| compound | symmetry | system | method | remark | result |
|---|---|---|---|---|---|
| Co | P6₃/mmc | freestanding 0.79-nm-thick (0001)-oriented thin film, 4 atomic layers, with 9.6 O atoms/nm² adsorbed in an ordered layer on the top face, 300 K, current along [11-20] | PBEsol | not checked against measurements | conductance per unit width in the ballistic limit 9.52 G₀/nm; ballistic electrical conductance divided by cross-section area 0.931 ×10¹⁵ S/m²; ballistic conductance per area normalized to the bulk value 0.834; electrical conductivity normalized to the bulk value for the same constant relaxation time 0.548; G↑/(G↑ + G↓) in the ballistic limit (↑ = majority spin) 33 % |
| Bi1 Sb1 Te3 | P2/m | Sc replacing Sb (Sc_Sb), an ordered alloy | r2SCAN+rVV10 with HSE06 band edges | this method missed its lab check | only thermodynamically stable charge state 0.00 e |